DFT results

Within DFT-PBEsol, rhombohedral AlGa3BAs5 [R3m] (remark: doubtful: it includes the strain energy of another functional's geometry) is found to have an energy of mixing from Ga4BAs5 and Al4BAs5 in the R3m structure of 7.467 meV/atom.

Within DFT-PBE, rhombohedral Al3GaBAs5 [R3m] (remark: doubtful: the cell and its end members may not have kept one structure) is found to have an energy of mixing from Ga4BAs5 and Al4BAs5 in the R3m structure of 4.861 meV/atom.